| crystal | symmetry | system | method | remark | result | experiment |
|---|---|---|---|---|---|---|
| Bi2AuMg6 | P-62m | neutral Bi antisite on the Mg site (10-fold site), 27-atom cell, μi = μi(pure element) | HSE | doubtful: it includes the strain energy of another functional's geometry | energy of formation 1.38 eV | - |
| Rh3MnZr4 | P4/mmm | (110) surface, 6.8 Å slab | HSE | doubtful: it includes the strain energy of another functional's geometry | surface energy σ 1.26 J m-2 | - |
| Sn3In5Au4 | Fmm2 | neutral vacancy on the Au sublattice, 24-atom cell, μi = μi(pure element) | PET-OMat-S (machine-learned potential) | - | energy of formation 1.03 eV | - |
| wurtz-stannite Cu2MgSiS4 | - | Hf substituting for Cu, substitution level 1/8 | r²SCAN | doubtful: differences from other cells or methods may come from unequal k-meshes, smearings or other settings | max. atomic spin moment ms 0.328 μB | - |
| Rh9La3B2Ge | P-3m1 | - | HSE12s | - | density of electronic states g(E) within roughly 0.4 eV on either side of the Fermi level 0.431 states/eV per atom | - |
| hexagonal FeBaO3 | - | Ru substituting for Fe (site 2 of 2), substitution level 1/6 | optB88-vdW | doubtful: it includes the strain energy of another functional's geometry | substitution energy E_sub 0.92 eV | - |
| NiCuLaGe2 | P4/nmm | (100) surface, 8.4 Å slab | GGA-PBEsol | - | surface energy σ 1.43 J m-2 | - |
| CuKTe | P-6m2 | (11-20) surface, 15.4 Å slab | HISS | doubtful: it includes the strain energy of another functional's geometry | surface energy σ 0.36 J m-2 | - |
| PtSbAs | P213 | (001) surface, 12.4 Å film | rMS-RPBEl | doubtful: it includes the strain energy of another functional's geometry | surface energy σ 0.90 J m-2 | - |
| cotunnite hafnium(IV) oxide | - | W substituting for Hf, substitution level 1/8 | DFT-LDA | doubtful: it includes the strain energy of another functional's geometry | substitution energy E_sub 7.09 eV | - |
| AlAg6Mg | P4/mmm | - | GAM | - | density of electronic states g(E) within roughly 0.4 eV on either side of the Fermi level 0.280 states/eV per atom | - |
| Cu3Mg2P | P63/mmc | (10-10) surface, 12.9 Å slab | r²SCAN | doubtful | electron work function 3.84 eV | - |
| TiAg4Se4 | I-42m | Hf substituting for Ti, substitution level 1/4 | HSE | - | calculated widest gap in the density of states around EF 1.800 eV; calculated energy separation between the highest filled and lowest empty states 1.800 eV | - |
| CdHgSSe | Pmn21 | (100) surface, 8.5 Å film | PET-OMAD-S (machine-learned potential) | - | surface energy σ 0.24 J m-2 | - |
| corundum-type In2O3 | R-3c | (11-20) surface, 5.5 Å film | HSE | - | calculated energy band gap 2.24 eV | bulk In2O3 (corundum type, R-3c): band gap = 3.0 eV (approximate) |
| K2SiAs2 | Ibam | Al substituting for Si, 1 in 10 | r²SCAN | - | calculated widest gap in the density of states around EF 1.359 eV; calculated energy separation between the highest filled and lowest empty states 0.000 eV | - |
| Co3Ti | P63/mmc | - | DFT-LDA | - | density of electronic states g(E) within roughly 0.4 eV on either side of the Fermi level 1.545 states/eV per atom; spin polarisation in the vicinity of the Fermi level -10.21 %; max. atomic spin moment ms 0.265 μB | - |
| Ag4Mg2Sr | I4/mmm | (100) surface, 10.7 Å slab | r2SCAN+SOC | - | electron work function 3.90 eV | - |
| potassium dititanate | C2/m | (010) surface, 3.8 Å slab | HSE | - | calculated energy band gap 4.86 eV | - |
| AlGa5As3Sb3 | Cm | Te substituting for As (site 3 of 3), substitution level 1/9 | r²SCAN | - | a-axis lattice constant 13.95 Å; cell length b 4.228 Å; unit-cell edge length c 11.88 Å; average of the 4 shortest interatomic distances from the doping site 2.723 Å; relative variation of the volume per atom 2.388 % | - |
| Ga3NiRh2Hf3 | P31m | neutral Ga antisite on the Hf site, supercell of 27 atoms | r2SCAN+SOC | - | density of electronic states g(E) within roughly 0.4 eV on either side of the Fermi level 0.462 states/eV per atom | - |
| L12 InNi3 | - | Au substituting for Ni, substitution level 1/24 | GGA-PBEsol | - | density of electronic states g(E) within roughly 0.4 eV on either side of the Fermi level 1.134 states/eV per atom; spin polarisation in the vicinity of the Fermi level -25.32 %; net spin magnetization integrated over the cell 4.802 μB; max. atomic spin moment ms 0.274 μB | - |
| Ca3Mg3In2 | P-62m | neutral Mg-on-In antisite, 24-atom cell | r²SCAN | - | average outward relaxation of the first-neighbor shell around the defect 0.040 Å; largest atomic shift in the host crystal 0.143 Å | - |
| TiNb2Ta4C7 | Cm | neutral Ta antisite on the Nb site (site 2 of 2), 42-atom cell, μi = μi(pure element) | DFT-LDA | doubtful: it includes the strain energy of another functional's geometry | energy of formation -0.26 eV | - |